Calculated properties

- B5N2P2As (I-4m2), 2.5 GPa: r2SCAN (remark: without LO-TO splitting) maximum zone-center phonon frequency (no LO-TO splitting) 950 cm⁻¹
- VCr2 (Fd-3m): PBEsol (remark: without LO-TO splitting) maximum zone-center phonon frequency (no LO-TO splitting) 475 cm⁻¹